Computed values

1. CuSrTeO6 in #149: PBEsol+SOC density of states within about 0.4 eV of the Fermi energy 0.404 states/eV per atom, largest atomic spin magnetic moment 0.382 μB, magnitude of the largest atomic orbital magnetic moment 0.025 μB
2. In3AsSb2 in Cm: DFT (PBEsol) atomic volume 25.2 Å³ per atom
3. Ru4Cu2NiAl7 in C2/m: HISS density of states within about 0.4 eV of the Fermi energy 0.222 states/eV per atom
4. MnNi5Al in P4/mmm: r2SCAN meta-GGA (remark: not the ground state; doubtful) elastic Debye temperature θ_D 385.5 K
5. Ir3Fe in #221: BEEF-vdW net magnetization 0.00 μB per atom
6. NiPtCo2Ru4 in #38: N12 (remark: doubtful: it includes the strain energy of another functional's geometry) E_form 0.11 eV per atom
7. Ti3Pd5 in P4/mmm, at 5 GPa: HSE12s+SOC computed VBM–CBM gap 0.00 eV
8. In8Rh4Ru2SrBa in #10: DFT (PBEsol) lowest zone-center optical phonon frequency (negative if imaginary) 55.25 1/cm